First-principles data

one H2 molecule on free-standing monolayer h-BN with a four-atom hole (one N and its three neighbours) whose 6 rim atoms each carry one H by transition-state theory on r²SCAN+rVV10 (remark: not checked against measurements; rough, by a factor of ten or more; no tunnelling) → log10 of the rate of crossing the barrier through the sheet in s⁻¹ (per opening, from the gas at 1 bar, 25 °C) -0.2, log10 of the prefactor for crossing the barrier through the sheet in s⁻¹ (per opening, from the gas at 1 bar, 25 °C) 6.1, log10 of the rate of crossing the barrier through the sheet in s⁻¹ (per opening, from the gas at 1 bar, 400 °C) 4.2, log10 of the prefactor for crossing the barrier through the sheet in s⁻¹ (per opening, from the gas at 1 bar, 400 °C) 7.0
HfSiO4 (I41/amd), vacancy of Si, in its lowest form at each charge by DD-r²SCAN (remark: the same atoms are lower as another defect; the supercell may bias an open shell's anisotropy; not checked against measurements) → slope of the formation energy with tensile biaxial strain in the (001) plane (charge 0) -108 meV/%, slope of the formation energy with tensile strain under uniaxial stress along [100] (charge 0, minimum over orientations) -62 meV/%, slope of the formation energy with tensile strain under uniaxial stress along [100] (charge 0, maximum over orientations) -40 meV/%
Si→Ni substitution (Si in place of Ni) at the Σ3 (112)[1-10] symmetric tilt GB in CsCl-structure NiAl, areal solute density 1/0.80 nm⁻² by DFT (PBEsol) (remark: not checked against measurements) → Rice-Wang change in the work of separation per solute atom (negative if embrittling) (solute at its most stable site on either fracture surface) -1.71 eV
NF3 at the H-terminated 4H-SiC(0001) surface, one H atom per topmost Si, 1.02 intact molecules per nm² by r²SCAN+rVV10 (remark: not checked against measurements) → adsorption energy (negative if bound) -0.13 eV
gaseous BMe2(NHtBu), name: (tert-butylamino)dimethylborane by ωB97M-V//ωB97X-D3(BJ) → vertical ionization energy 9.28 eV
two-atom system of uncharged Ar and Rh in free space, lowest-lying state found, measured from the free-atom dissociation limit by scalar-relativistic ωB97M-V (remark: not checked against measurements) → interaction energy (2 Å apart) 0.889 eV, interaction energy (2.2 Å apart) 0.095 eV, interaction energy (2.4 Å apart) -0.140 eV, interaction energy (2.6 Å apart) -0.173 eV, interaction energy (2.8 Å apart) -0.147 eV, interaction energy (3 Å apart) -0.021 eV
gas-phase reaction ZnEt2 + H2O → ZnEt(OH) + C2H6 by transition-state theory on PBE0-D3(BJ) (remark: not checked against measurements; the barrier from the reactants' complex may be much higher) → log10 of the rate per molecule in s⁻¹ under 100 Pa of the co-reactant (200 °C) -4.9, log10 of the rate per molecule in s⁻¹ under 100 Pa of the co-reactant (300 °C) -3.6, log10 of the rate per molecule in s⁻¹ under 100 Pa of the co-reactant (400 °C) -2.6
SiCl2F2* → SiClF2* + Cl* on the Si-terminated NbSi2(10-12) surface by optB88-vdW//rev-vdW-DF2 (remark: the same calculation in rev-vdW-DF2 missed its lab check) → activation barrier from the adsorbed reactant 0.45 eV, energy of the transition state relative to the gas-phase reactant 0.03 eV